DFT results

When IrO2 (P42/mnm) (-1% uniaxial strain along [110]) is calculated with GGA-PBEsol, the DOS near EF (about ±0.2 eV) is 0.469 states/eV per atom, the direction-averaged Drude plasma frequency is 3.959 eV, the orientationally averaged ρλ figure of merit is 11.81 10⁻¹⁶ Ω m², the energy difference ΔE with respect to the unstrained lattice is 1.544 meV per atom and the uniaxial stress σ (positive in tension) is -4.852 GPa.

We ran GGA-PBEsol on Ti3ReNi2 (P4/mmm) and found that its DOS near EF (about ±0.2 eV) is 1.052 states/eV per atom, its polycrystalline shear modulus in the Voigt-Reuss-Hill approximation is 63.17 GPa, its isotropic Young's modulus in the Voigt–Reuss–Hill (VRH) scheme is 170.7 GPa, its C11 is 304.7 GPa, its C12 is 136.1 GPa and its C13 is 152.5 GPa.

When NbRuMo2 (F-43m, #216) is calculated with r2SCAN meta-GGA, the DOS near EF (about ±0.2 eV) is 0.896 states/eV per atom, the direction-averaged Drude plasma frequency is 5.103 eV and the orientationally averaged ρλ figure of merit is 8.690 10⁻¹⁶ Ω m².

We ran r²SCAN+SOC on NbPtCu (P-6m2, #187) and found that its DOS near EF (about ±0.2 eV) is 0.630 states/eV per atom and its average vF is 5.199 10⁵ m/s.

We ran GGA-PBEsol on LaRuC2 (Amm2, #38) and found that its DOS near EF (about ±0.2 eV) is 0.449 states/eV per atom, its average vF is 3.644 10⁵ m/s, its direction-averaged Drude plasma frequency is 3.578 eV and its orientationally averaged ρλ figure of merit is 16.67 10⁻¹⁶ Ω m².

We ran AM05 on PtAg3 (Pm-3m, #221) (uniaxial [111] strain of +3%) and found that its DOS near EF (about ±0.2 eV) is 0.303 states/eV per atom, its energy difference ΔE with respect to the unstrained lattice is 6.654 meV per atom and its uniaxial stress σ (positive in tension) is 4.803 GPa.

We ran r2SCAN meta-GGA on Zr4CdAg (P4/mmm) and found that its DOS near EF (about ±0.2 eV) is 0.833 states/eV per atom, its direction-averaged Drude plasma frequency is 3.081 eV, its Drude plasma frequency for light polarized in the basal plane is 3.281 eV, its Drude plasma energy ħω_p along the c axis is 2.635 eV, its orientationally averaged ρλ figure of merit is 20.28 10⁻¹⁶ Ω m² and its ρλ figure of merit for basal-plane transport is 16.64 10⁻¹⁶ Ω m².

When Lu2MnCo2 (Immm, #71) is calculated with PBEsol+SOC, the DOS near EF (about ±0.2 eV) is 1.013 states/eV per atom, the largest on-site spin moment is 2.182 μB and the magnitude of the largest atomic orbital magnetic moment is 0.011 μB.

We ran HISS on pentacopper silicide (P-62m, #189) (uniaxial [11-20] strain of -3%) and found that its DOS near EF (about ±0.2 eV) is 0.202 states/eV per atom, its energy difference ΔE with respect to the unstrained lattice is 0.720 meV per atom and its uniaxial stress σ (positive in tension) is -0.959 GPa.

When ZrSi2-type hafnium disilicide (pressurized to 8 GPa) is calculated with AM05, the DOS near EF (about ±0.2 eV) is 0.201 states/eV per atom.

When LaMgNi2Ga2 (P-3m1, #164) (pressurized to 9 GPa) is calculated with MS-PBEl, the DOS near EF (about ±0.2 eV) is 0.559 states/eV per atom.

We ran rVV10 on Ba2Cd3Ag (R-3m) (on the lattice of Ba2Mg3Ag) and found that its DOS near EF (about ±0.2 eV) is 0.906 states/eV per atom.

We ran r2SCAN meta-GGA on MgCdZn (Imma, #74) and found that its DOS near EF (about ±0.2 eV) is 0.254 states/eV per atom, its direction-averaged Drude plasma frequency is 6.406 eV and its orientationally averaged ρλ figure of merit is 14.39 10⁻¹⁶ Ω m².

We ran MS-PBEl on Sc3Au2Zn (P4/mmm, #123) and found that its DOS near EF (about ±0.2 eV) is 0.628 states/eV per atom.

We ran optB86b-vdW on WRh6Sn (P4/mmm, #123) and found that its DOS near EF (about ±0.2 eV) is 0.620 states/eV per atom.

When Ta4WNb (P4/mmm, #123) is calculated with SCAN, the DOS near EF (about ±0.2 eV) is 1.132 states/eV per atom.

We ran MS0 on TiRu4Al3 (P4/mmm, #123) and found that its DOS near EF (about ±0.2 eV) is 0.675 states/eV per atom.

When Li2Ge (Cmcm, #63) is calculated with GGA-PBEsol, the DOS near EF (about ±0.2 eV) is 0.219 states/eV per atom.

We ran GGA-PBEsol on TiV2Ru (F-43m) (at 6 GPa) and found that its DOS near EF (about ±0.2 eV) is 1.081 states/eV per atom and its average vF is 3.986 10⁵ m/s.

When ZrZnGa2 (P4/mmm, #123) (pressurized to 1.5 GPa) is calculated with r²SCAN+SOC, the DOS near EF (about ±0.2 eV) is 0.218 states/eV per atom and the average vF is 9.853 10⁵ m/s.

When HfCo2ZnGe2 (P-3m1) is calculated with HSE06 hybrid DFT, the DOS near EF (about ±0.2 eV) is 0.412 states/eV per atom.

When Hf4AsGeN2 (P-6m2) is calculated with r2SCAN meta-GGA, the DOS near EF (about ±0.2 eV) is 0.269 states/eV per atom.

We ran mBEEF on Ti2GaGe3 (Amm2) (+2.4% biaxial strain in the (001) plane) and found that its DOS near EF (about ±0.2 eV) is 0.349 states/eV per atom and its average in-plane stress (σxx + σyy)/2 (tensile > 0) is 6.908 GPa.

When WMo2 (Cmmm, #65) is calculated with LAK, the DOS near EF (about ±0.2 eV) is 0.453 states/eV per atom.